| formula | system | method | remark | base-10 logarithm of the forward reaction rate constant (s⁻¹) from the adsorbed complex at 800 °C | base-10 logarithm of the forward reaction rate constant (s⁻¹) from the adsorbed complex at 1000 °C |
|---|---|---|---|---|---|
| Si(111):Cl | reaction P(SiH3)3(g) + Cl* → P(SiH3)2* + SiH3Cl(g) (exchange with a surface group; the two bonds swap partners) at a surface Si atom, simulation box cross-sectional area: 1.15 nm2 | transition-state theory on HSE06-D3(BJ)//r2SCAN+rVV10 with a CCSD(T) cluster correction | not checked against measurements | -6.3 | -4.0 |